DFT results

1. Mg-Sc-Ag compound Mg2Sc2Ag3 (space group No. 166), (0001) surface, 14.2 Å thick film: rMS-RPBEl vacuum work function 3.57 eV
2. Ru-Ir compound Ru4Ir5 (space group No. 139), (110) surface, 11.4 Å thick film: rMS-RPBEl vacuum work function 5.15 eV
3. Hf3Ti3Ge2Si (space group P-62m), (10-10) surface, 12.1 Å film: r2SCAN+SOC vacuum work function 3.79 eV
4. Fe-Pt compound FePt2, slab cut parallel to the (10-10) plane, thickness ≈ 13 Å: SOGGA vacuum work function 5.14 eV
5. Mo-Ir-Al compound MoIrAl (space group No. 74), (100) surface, 13.7 Å thick film: r²SCAN vacuum work function 5.02 eV
6. La-Bi compound LaBi3 (space group No. 139), (100) surface, 9.4 Å thick film: r2SCAN+SOC vacuum work function 3.56 eV
7. Hf-Fe-Rh-Al compound HfFeRhAl, slab cut parallel to the (110) plane, around 9 angstroms thick, outermost aluminum swapped out for thallium: GGA-PBEsol vacuum work function 4.28 eV
8. Hf3Zr2CN4(110) surface (space group No. 139), 6.8 Å thick film: GGA-PBEsol vacuum work function 2.53 eV
9. Y-Pt-In compound Y2Pt2In3 (space group No. 12), (001) surface, 20.3 Å thick film: HSE06 vacuum work function 3.99 eV
10. ordered HfTaS1.5Se2.5 (space group No. 6), two-dimensional structure, 2 monolayers: r2SCAN+D3(BJ) (remark: doubtful) vacuum work function 5.25 eV
11. InPd4Sb3 (indium palladium antimonide), slab cut parallel to the (010) plane, ~11 Å thick, indexed on the ordered crystal's axes: HSE06 (remark: doubtful: the cells may differ in a second way, such as a distortion that only some of them made, so their differences needn't come from the stated change) vacuum work function 4.89 eV
12. Zr-Sn compound Zr8Sn (space group No. 139), (110) surface, 20.4 Å thick film: HISS vacuum work function 3.89 eV
13. TiMoReS6, neutral S vacancy (next to 2 Mo and 1 Ti) in a sheet, 27-atom cell: optB88-vdW vacuum work function 5.52 eV
14. CuAl5 (space group P4/mmm), (101) surface, 8.2 Å film: HISS vacuum work function 3.86 eV
15. Nb5S2 (space group I4/mmm), (110) surface, 11.8 Å film: HSE06 vacuum work function 4.11 eV
16. Ag-Cu-Al compound Ag4Cu3Al (space group No. 160), (11-20) surface, 5.6 Å thick film: LDA vacuum work function 4.32 eV
17. CoNiSi (space group Pnma), (001) surface, 7.0 Å film: GGA-PBEsol vacuum work function 4.70 eV
18. Mg-Y-Sc compound MgY5Sc4 (space group No. 123), (110) surface, 4.9 Å thick film: GGA-PBEsol vacuum work function 2.89 eV
19. Y4SiGeS2 (space group I-4m2), (100) surface, 5.6 Å film: SG4 vacuum work function 3.41 eV
20. HfNiSi2 (space group P4/nmm), (100) surface, 7.3 Å film: HSE06 vacuum work function 4.30 eV
21. KSrSb (potassium strontium antimonide) (space group No. 194), (10-10) surface, 15.0 Å thick film: GGA-PBEsol (remark: doubtful) vacuum work function 3.57 eV
22. Ca-Au-Zn compound CaAu3Zn3 (space group No. 176), (11-20) surface, 8.3 Å thick film: HSEsol vacuum work function 4.06 eV
23. CaTlTeI (space group R3m), sheet, 3 layers: rVV10 (remark: doubtful) vacuum work function 5.98 eV
24. MgTi2Pt2 (space group P4/mbm), (100) surface, 3.8 Å film: r²SCAN vacuum work function 4.05 eV
25. Zr2PdSi2 (zirconium palladium silicide) (space group No. 71), (100) surface, 5.7 Å thick film: GGA-PBEsol vacuum work function 4.00 eV
26. Ba-Pd-Ga compound BaPd2Ga (space group No. 166), (11-20) surface, 4.4 Å thick film: HSEsol+SOC vacuum work function 3.62 eV
27. AuSb (gold antimonide) (space group No. 166), (11-20) surface, 4.1 Å thick film: rev-vdW-DF2 (remark: doubtful) vacuum work function 4.72 eV
28. Li2PtO3 (lithium platinum oxide) (space group No. 12), (010) surface, 13.5 Å thick film: GGA-PBEsol vacuum work function 5.24 eV
29. Ni2PTe2 (space group No. 194), two-dimensional structure, 1L: r2SCAN+rVV10 (remark: doubtful) vacuum work function 4.46 eV
30. BaSr2CaSb2O(100) surface (space group No. 107), 12.3 Å thick film: LDA vacuum work function 2.27 eV
31. BaIr2BAs(100) surface (space group No. 107), 7.9 Å thick film: r2SCAN+SOC vacuum work function 3.80 eV
32. TiMoSi (space group Pnma), (001) surface, 4.0 Å film: r2SCAN+D3(BJ)-ATM vacuum work function 4.56 eV